Computed values

## TiAl3-type Pd3V, keeping the TaPd3 lattice
PBEsol results
density of states within about 0.2 eV of the Fermi energy: 0.880 states/eV per atom
⟨v_F⟩: 2.865 10⁵ m/s
degree of spin polarisation around E_F: 34.85 %
largest on-site spin moment: 0.641 μ_B
orientationally averaged unscreened plasma frequency: 4.015 eV
basal-plane Drude plasma energy ħω_p: 4.292 eV